Substitutional Be on the Mg site (BeMg) in ordered Mg₀.₁₂₅Zn₀.₈₇₅Se [F-43m] (an ordered alloy) was studied in DD-RSH-CAM, where its only stable charge equals 0.00 e.